At the r²SCAN level, orthorhombic OsYB2 (No. 62) shows a density of B p states at the Fermi level of 0.093 per eV per atom of any kind.